{"formula": "dissociative electron capture by gaseous TiH2Cl to give TiH2⁻ and atomic chlorine", "xc": "PBE0-D3(BJ)//ωB97X-D3(BJ)", "remark": "not checked against measurements; a ground state's spin is unsure", "thermodynamic threshold energy at 0 K [eV]": 3.99}
{"formula": "clean Mo(110) surface", "case": "reaction Zr(NMe2)4 → Zr(NMe2)3* + NMe2* (Zr(NMe2)4 = tetrakis(dimethylamido)zirconium), surface cell area 1.12 nm²", "xc": "rev-vdW-DF2//r²SCAN+rVV10", "remark": "r2SCAN+rVV10 missed its lab check on barriers; a higher saddle may lie on the way", "energy of the transition state with respect to the separated reactants [eV]": -2.95}